Calculated properties

CaFeB (P4/nmm), neutral interstitial B, relative to the pure elements, supercell of 24 atoms
functional: DFT (r2SCAN)
defect formation energy: 0.98 eV

ScRhZn₄ (F4̄3m), neutral Zn-on-Rh antisite defect, relative to the pure elements, supercell of 24 atoms
functional: MACE-MPA-0 (machine-learned potential)
defect formation energy: 1.98 eV

Sr₇Au₃ (P6₃mc), neutral vacant Sr site (site 2 of 3), 40-site supercell, μ_Sr at the Sr-rich limit
functional: DFT (r2SCAN)
defect formation energy: 1.62 eV

YSc₂AlN₄ (R3̄m), neutral Sc-on-Y antisite defect, relative to the pure elements, supercell of 32 atoms
functional: DFT-PBEsol
defect formation energy: -0.77 eV

MoSi₅C₆ (P3m1), neutral vacant Si site (site 1 of 5), relative to the pure elements, supercell of 48 atoms
functional: PET-MAD-S 1.6 (machine-learned potential)
defect formation energy: 7.37 eV

Mg₃Y₃RhAgCu (P3), neutral vacant Mg site, relative to the pure elements, supercell of 27 atoms
functional: DFT (r2SCAN)
defect formation energy: 1.48 eV

Cu₁₁Ga₃ (Pm), neutral vacant Cu site (site 3 of 6), 28-site supercell, μ_Ga at the Ga-rich limit
functional: hybrid DFT (HSE06)
remark: doubtful: it includes the strain energy of another functional's geometry
defect formation energy: 0.74 eV

Ti₃Cr₂C₂N₃ (R3̄m), neutral vacant N site (next to 6 Ti), relative to the pure elements, supercell of 40 atoms
functional: MACE-MPA-0 (machine-learned potential)
defect formation energy: 2.79 eV

HfTi₂O₆ (P1), neutral vacant O site (site 3 of 6), relative to the pure elements, supercell of 36 atoms
functional: r2SCAN+rVV10
defect formation energy: 5.19 eV

SnGe₃Si (P1), neutral vacant Ge site (next to 4 Sn), relative to the pure elements, supercell of 30 atoms
functional: DFT-PBEsol
defect formation energy: 0.75 eV

Nb₂Mo₃ (R3̄m), neutral vacant Nb site, 35-site supercell, μ_Nb at the Nb-rich limit
functional: DFT-PBEsol
defect formation energy: 4.25 eV

TiAl₂ (I4/mmm), neutral Ti-on-Al antisite defect, 27-site supercell, μ_Ti at the Ti-rich limit
functional: mBEEF
remark: doubtful: it includes the strain energy of another functional's geometry
defect formation energy: -0.87 eV

Rb2AgBr3Cl (Amm2), neutral Ag vacancy, 28-atom cell, from the pure elements
functional: AM05
defect formation energy: 1.80 eV

CaMn₆As₄ (P6̄m2), neutral Ca-on-As antisite defect (9-fold site), relative to the pure elements, supercell of 33 atoms
functional: MACE-MPA-0 (machine-learned potential)
remark: not the ground state
defect formation energy: 4.56 eV

AuCu2Sn3 (P63/mmc), neutral Au vacancy, 36-atom cell, from the pure elements
functional: SG4
remark: doubtful: it includes the strain energy of another functional's geometry
defect formation energy: 1.09 eV

Hf₂Zr₂TaSe₁₀ (P3̄m1), neutral Ta-on-Zr antisite defect, relative to the pure elements, supercell of 45 atoms
functional: rVV10
defect formation energy: 1.95 eV

Ti2TaRh3 (P4/mmm), neutral Ta-on-Rh antisite (next to 4 Rh, 4 Ta and 4 Ti), 24-atom cell, from the pure elements
functional: SevenNet-0 (machine-learned potential)
defect formation energy: 1.18 eV

WV3SeTe7 (R3m), neutral V vacancy (site 2 of 3), 36-atom cell, from the pure elements
functional: PET-OMat-S (machine-learned potential)
remark: doubtful: it includes the strain energy of another functional's geometry
defect formation energy: 2.05 eV

RbScIn₂Cl₆ (R3), neutral Sc-on-In antisite defect (site 2 of 2), relative to the pure elements, supercell of 40 atoms
functional: DFT-PBEsol
defect formation energy: -1.12 eV

Ga2Al2P3As (P1), neutral P-on-As antisite (next to 2 Al and 2 Ga), 32-atom cell, from the pure elements
functional: MACE-MPA-0 (machine-learned potential)
defect formation energy: -0.26 eV

LaPtSbO₆ (P312), neutral vacant Pt site, relative to the pure elements, supercell of 54 atoms
functional: DFT (r2SCAN)
defect formation energy: 6.94 eV

NbTi2Si3C6 (P3m1), neutral Si vacancy (site 2 of 3), 48-atom cell, from the pure elements
functional: r2SCAN+SOC
defect formation energy: 4.46 eV

Hf₂Nb₂TiC₅ (R3m), neutral vacant Hf site (site 1 of 2), relative to the pure elements, supercell of 40 atoms
functional: rev-vdW-DF2
remark: doubtful: it includes the strain energy of another functional's geometry
defect formation energy: 7.98 eV

Sn₃Ge₃Si₈ (R3m), neutral vacant Sn site (site 1 of 3), relative to the pure elements, supercell of 42 atoms
functional: DFT-PBEsol
remark: doubtful: a label or description may not fit the structure that was computed
defect formation energy: 1.62 eV

ScRuFe₂C (P4/mmm), neutral vacant Fe site, relative to the pure elements, supercell of 30 atoms
functional: DFT-PBEsol
defect formation energy: 1.25 eV

InGaPSb (I2₁2₁2₁), neutral Ga-on-Sb antisite defect, relative to the pure elements, supercell of 32 atoms
functional: DFT-PBEsol
defect formation energy: 1.29 eV

In₅GaS₈ (I4̄), neutral vacant S site (next to 4 In), relative to the pure elements, supercell of 28 atoms
functional: rev-vdW-DF2
remark: doubtful: it includes the strain energy of another functional's geometry
defect formation energy: 1.18 eV

Ti5Ta5W2 (C2/m), neutral Ta-on-Ti antisite (next to 6 Ta, 4 Ti and 4 W), 36-atom cell, from the pure elements
functional: hybrid DFT (HSE06)
remark: doubtful: it includes the strain energy of another functional's geometry
defect formation energy: -0.19 eV

Fe₄CoAl₅ (P4/mmm), neutral vacant Al site (site 2 of 3), relative to the pure elements, supercell of 40 atoms
functional: SevenNet-l3i5 (machine-learned potential)
defect formation energy: 3.23 eV

Mg₂Pd₃Sb (P3̄m1), neutral Pd-on-Mg antisite defect (site 1 of 3), relative to the pure elements, supercell of 36 atoms
functional: PET-OMat-S (machine-learned potential)
defect formation energy: 0.74 eV

BaSrBiAt (R3m), neutral vacant Sr site, relative to the pure elements, supercell of 28 atoms
functional: BEEF-vdW
remark: doubtful: it includes the strain energy of another functional's geometry
defect formation energy: 3.20 eV

In3Al5PAs7 (Cm), neutral P interstitial, 48-atom cell, from the pure elements
functional: hybrid DFT (HSE06)
remark: doubtful: it includes the strain energy of another functional's geometry
defect formation energy: 2.77 eV